First-principles data

Formula; Symmetry; System; Method; Theoretical widest gap in the density of states around EF [eV]; Theoretical E_LUMO − E_HOMO [eV]; measured
Ca2SnO4; Pbam; P substituting for Sn, 1 in 4; r²SCAN; 2.510; 0.000; undoped Ca2SnO4 (Pbam): band gap = 5.05 eV
AgAlGeSe4; No. 82; -; GW (G0W0 from r²SCAN); 2.492; 2.492; AgAlGeSe4 (phase not stated): optical gap = 2.02 eV (298 K)